Simulation summary

Compound; Space group; Method; DOS near E_F (about ±0.4 eV) [states/eV per atom]
Ni3Sb; I4/mmm; TASK; 0.698